First-principles data

bare Mo(110), C atom (in C8H20N2Si; bonded to 3 H and C; 4.0 Å above the adsorbate-free surface's top heavy atom; one of 2 alike) of reacted SiH2(NEt2)2 (split into C8H21N2Si (on Mo) and H (on Mo)), coverage 0.65 per nm²
functional: r²SCAN+rVV10
remark: other products may be lower
shortest bond length C-H: 1.09 Å
longest bond length C-H: 1.10 Å
bond length C-C: 1.52 Å

clean C54-TiSi2(001), C atom (bonded to 3 H and N; C-N 1.44 Å) of intact adsorbed SiH(NMe2)3, surface coverage 0.64 nm⁻²
functional: r²SCAN+rVV10
remark: the thin slab distorts; the surface is metastable, as it has a lower form
shortest bond length C-H: 1.09 Å
longest bond length C-H: 1.12 Å
height above the adsorbate-free surface's top heavy atom: 2.8 Å

SiO2(10-10) (α-quartz) hydroxylated with 7.6 vicinal silanols per nm², C atom (bonded to 3 H and Al; C-Al 1.98 Å; one of 2 alike) of intact adsorbed AlMe3, surface coverage 0.76 nm⁻²
functional: r²SCAN+rVV10
shortest bond length C-H: 1.09 Å
longest bond length C-H: 1.10 Å
height above the adsorbate-free surface's top heavy atom: 2.4 Å

monoclinic HfO2 (-111) surface after fluorination (18.3 × 10¹⁴ F atoms/cm²), C atom (bonded to 2 H, N and C; C-N 1.48 Å, C-C 1.52 Å) of intact adsorbed Hf(NEtMe)4, surface coverage 0.76 nm⁻²
functional: r²SCAN+rVV10
remark: the surface is metastable, as it has a lower form; a bond of the surface opens
shortest bond length C-H: 1.09 Å
longest bond length C-H: 1.10 Å
height above the adsorbate-free surface's top heavy atom: 2.7 Å

bare W(110) slab, C atom (bonded to 3 H and Al, and to W of the surface) of intact adsorbed AlMe2(OiPr), surface coverage 0.88 nm⁻²
functional: r²SCAN+rVV10
remark: at best metastable, as a reacted form is lower
shortest bond length C-H: 1.09 Å
longest bond length C-H: 1.11 Å
bond length C-Al: 2.04 Å
bond length C-W (to the surface): 2.50 Å
height above the adsorbate-free surface's top heavy atom: 2.6 Å

Si(100)-(2×1) with one NH2 and one H coadsorbed on each dimer in a non-alternating arrangement along the row, C atom (bonded to 3 H and Ga; one of 3 alike) of intact adsorbed GaMe3, surface coverage 0.85 nm⁻²
functional: r²SCAN+rVV10
shortest bond length C-H: 1.09 Å
longest bond length C-H: 1.10 Å
bond length C-Ga: 1.99 Å
height above the adsorbate-free surface's top heavy atom: 1.5 Å

bare Pt(111) slab, C atom (bonded to 3 H and Si; one of 3 alike) of intact adsorbed SiMe3Cl, surface coverage 0.94 nm⁻²
functional: r²SCAN+rVV10
remark: at best metastable, as a reacted form is lower
shortest bond length C-H: 1.09 Å
longest bond length C-H: 1.10 Å
bond length C-Si: 1.85 Å
height above the adsorbate-free surface's top heavy atom: 3.5 Å

(0001)-oriented α-Al2O3 with its surface hydroxylated to 15.3 bridging OH per nm², C atom (in CH2Al; bonded to 2 H and Al) of the adsorbed product of the step O-AlMe2* → O-Al(CH2)* + CH4 (earlier: AlMe3 monomer binds at O-H and loses Me as CH4), surface coverage 0.73 nm⁻²
functional: r²SCAN+rVV10
remark: the product may have lower forms
shortest bond length C-H: 1.09 Å
longest bond length C-H: 1.10 Å
bond length C-Al: 1.85 Å
height above the adsorbate-free surface's top heavy atom: 2.7 Å

diamond(111), with one H on each top C atom, C atom (in C3H9Si; bonded to 3 H and Si; one of 3 alike) of the adsorbed product of the step C-H* + SiMe3(NMe2) → C-SiMe3* + HNMe2, coverage 1.14 per nm²
functional: r²SCAN+rVV10
remark: the product may have lower forms
shortest bond length C-H: 1.09 Å
longest bond length C-H: 1.10 Å
bond length C-Si: 1.90 Å
height above the adsorbate-free surface's top heavy atom: 3.1 Å

hydroxylated monoclinic ZrO2 (001) facet with 7.5 μ-OH groups per nm², C atom (in C9H24N3Zr; bonded to 3 H and N; one of 3 alike) of the adsorbed product of the step O-H* + Zr(NEtMe)4 → O-Zr(NEtMe)3* + HNEtMe, surface coverage 0.93 nm⁻²
functional: r²SCAN+rVV10
remark: the product may have lower forms
shortest bond length C-H: 1.09 Å
longest bond length C-H: 1.10 Å
bond length C-N: 1.45 Å
height above the adsorbate-free surface's top heavy atom: 1.8 Å

pristine β-Si3N4(0001), C atom (bonded to 3 H and N; C-N 1.45 Å; one of 3 alike) of intact adsorbed Zr(NEtMe)4, surface coverage 0.67 nm⁻²
functional: r²SCAN+rVV10
remark: the surface is metastable, as it has a lower form; partly dissociated, with a bond stretched by over 18%
shortest bond length C-H: 1.09 Å
longest bond length C-H: 1.10 Å
height above the adsorbate-free surface's top heavy atom: 3.8 Å

bare Co(0001), C atom (in C3H9Si; bonded to 3 H and Si; one of 3 alike) of the adsorbed product of the step SiHMe3 → SiMe3* + H*, coverage 1.19 per nm²
functional: r²SCAN+rVV10
remark: the product may have lower forms
shortest bond length C-H: 1.09 Å
longest bond length C-H: 1.10 Å
bond length C-Si: 1.90 Å
height above the adsorbate-free surface's top heavy atom: 3.0 Å

bare Ir(111) slab, C atom (bonded to 3 H and B, and to Ir of the surface; one of 3 alike) of intact adsorbed BMe3, surface coverage 0.98 nm⁻²
functional: r²SCAN+rVV10
remark: at best metastable, as a reacted form is lower
shortest bond length C-H: 1.09 Å
longest bond length C-H: 1.17 Å
bond length C-B: 1.61 Å
bond length C-Ir (to the surface): 2.37 Å
height above the adsorbate-free surface's top heavy atom: 2.5 Å

bare Cu2O(111), C atom (bonded to 2 H, O and C) of intact adsorbed EtOH, coverage 0.81 per nm²
functional: r²SCAN+rVV10
remark: another termination may be more stable; the surface is metastable, as it has a lower form; includes a rearrangement of the slab
shortest bond length C-H: 1.09 Å
longest bond length C-H: 1.10 Å
bond length C-O: 1.45 Å
bond length C-C: 1.50 Å
height above the adsorbate-free surface's top heavy atom: 2.2 Å

clean GaN(10-10) slab, C atom (bonded to 3 H, and to Ga of the surface) of intact adsorbed AlMe3, surface coverage 1.01 nm⁻²
functional: r²SCAN+rVV10
remark: partly dissociated, with a bond stretched by over 18%; at best metastable, as a reacted form is lower
shortest bond length C-H: 1.09 Å
longest bond length C-H: 1.10 Å
bond length C-Ga (to the surface): 2.00 Å
height above the adsorbate-free surface's top heavy atom: 2.0 Å

bare Ru(0001), C atom (in C3H9Si; bonded to 3 H and Si, and to Ru of the surface; one of 2 alike) of the adsorbed product of the step SiMe3(NMe2) → SiMe3* + NMe2*, coverage 0.99 per nm²
functional: r²SCAN+rVV10
remark: the product may have lower forms
shortest bond length C-H: 1.09 Å
longest bond length C-H: 1.13 Å
bond length C-Si: 1.93 Å
bond length C-Ru (to the surface): 2.51 Å
height above the adsorbate-free surface's top heavy atom: 2.6 Å

p(2×2) asymmetric-dimer reconstruction of clean Ge(100), C atom (in C2H6N; bonded to 3 H and N; one of 2 alike) of the adsorbed product of the step Hf(NMe2)3* → Hf(NMe2)2* + NMe2* (earlier: Hf(NMe2)4 dissociates at its bond to NMe2), surface coverage 0.78 nm⁻²
functional: r²SCAN+rVV10
remark: the product may have lower forms
shortest bond length C-H: 1.09 Å
longest bond length C-H: 1.11 Å
bond length C-N: 1.45 Å
height above the adsorbate-free surface's top heavy atom: 1.5 Å